(51-1)-oriented monoclinic Ni8 Si2 Zn1 surface (space group C2/m, #12) by RPBE -> RPBE molecular adsorption energy of N2 -0.23 eV
cubic N4 Ti1 V3 (space group Pm-3m, #221), neutral Vac(N) by r2SCAN -> change in total cell magnetization due to one vacancy 0.00 μB
antifluorite disodium oxide by the study of doping limits (r2SCAN, against HSE06's band edges) -> n-type Fermi-level limit below EC -0.47 eV, lowest Fermi level attainable by p-type doping, referenced to the VBM 0.05 eV
orthorhombic Au2 Ge1 In1 (space group Pmmn, #59) by r2SCAN -> volume per atom 20.8 Å³/atom
orthorhombic Co2 Hf3 Si3 (space group Cmcm, #63) by r2SCAN -> average vacancy-set energy 2.24 eV
(312)-oriented monoclinic Mg2 S4 Se1 Zn3 surface (space group Cm, #8) by r2SCAN -> surface energy γ 0.57 J/m2
(10-10)-oriented trigonal In1 S1 Tl1 surface (space group P31m, #157) by r2SCAN+rVV10 (remark: on (10−10), C nearest to In, O to In and Tl) -> energy of CO2 fragments coadsorbed on neighboring sites, in the trial's functional 0.54 eV
(110)-oriented orthorhombic F1 Nb2 Nd1 O6 surface (space group Imma, #74) by r2SCAN+rVV10 (remark: the crystal distorts in a learned potential; 4f levels left out) -> semi-local DFT electron affinity (EA) 4.06 eV, ionization potential (semilocal DFT) 7.02 eV